SOGGA gives the triclinic BaNi3Ga2 (100) surface in P-1 (slab thickness = 8.2 Å) a density of states N(E) averaged over approximately E_F ± 0.2 eV of 0.697 states/eV per atom.
DFT-HSE06 gives the (110) surface of Mg5Ni in P4/mmm (4.4 Å film) a density of states N(E) averaged over approximately E_F ± 0.2 eV of 0.460 states/eV per atom.
r²SCAN+D4 gives cubic AgAl in Fd-3m a density of states N(E) averaged over approximately E_F ± 0.2 eV of 0.275 states/eV per atom.
DFT-r2SCAN predicts that the (010) surface of Ca2Mn2P2N in C2/m (7.4 Å film) (remark: doubtful) has a density of states N(E) averaged over approximately E_F ± 0.2 eV of 0.332 states/eV per atom, a spin polarization ratio near the Fermi energy of -38.45 % and a largest single-site spin moment (m_max) of 3.045 Bohr magnetons.
DFT-HSE06 gives the tetragonal Sc2PdAu (110) surface in P4/mmm (slab thickness = 4.7 Å) a density of states N(E) averaged over approximately E_F ± 0.2 eV of 0.656 states/eV per atom.
r²SCAN+SOC predicts that the (100) surface of Nb3B4 in Immm (4.7 Å film) has a density of states N(E) averaged over approximately E_F ± 0.2 eV of 0.416 states/eV per atom.
WC gives the (110) surface of TiNi2Al in Fm-3m (4.1 Å film) a density of states N(E) averaged over approximately E_F ± 0.2 eV of 1.135 states/eV per atom.
DFT (LDA) gives the tetragonal Rh4NiIn5 (110) surface in P4/mmm (slab thickness = 8.8 Å) a density of states N(E) averaged over approximately E_F ± 0.2 eV of 0.565 states/eV per atom.
vdW-DF-cx predicts that the cubic WRu2Al (110) surface in Fm-3m (slab thickness = 6.4 Å) has a density of states N(E) averaged over approximately E_F ± 0.2 eV of 0.600 states/eV per atom.
DFT-r2SCAN predicts that a (111) film of TaRh3 (about 11 Å thick, with Zn for the outermost Rh) has a density of states N(E) averaged over approximately E_F ± 0.2 eV of 0.591 states/eV per atom.
DFT-HSE06 predicts that cubic YRhPdZn in F-43m has a density of states N(E) averaged over approximately E_F ± 0.2 eV of 0.452 states/eV per atom and a Fermi-surface average of v_F of 4.817 10⁵ m/s.
DFT-r2SCAN gives a (110)-oriented slab of Zr2FeIn (film thickness ~9 Å, plane indexed on the ordered lattice, Ga replacing the outermost In atoms) a density of states N(E) averaged over approximately E_F ± 0.2 eV of 0.589 states/eV per atom.
HSEsol gives the (010) surface of Y3GaSe2 in Immm (8.6 Å film) a density of states N(E) averaged over approximately E_F ± 0.2 eV of 0.273 states/eV per atom.
mTASK predicts that the tetragonal Hf5Ru4Ni (110) surface in P4/mmm (slab thickness = 9.0 Å) has a density of states N(E) averaged over approximately E_F ± 0.2 eV of 0.597 states/eV per atom.
r²SCAN-L gives monoclinic Ti2V2C3 in C2/m a density of states N(E) averaged over approximately E_F ± 0.2 eV of 0.409 states/eV per atom.
r²SCAN+SOC gives cubic K2VBr6 in Fm-3m (remark: doubtful: the run may have ended in a false, metastable or unconverged electronic or spin state) a density of states N(E) averaged over approximately E_F ± 0.2 eV of 0.703 states/eV per atom.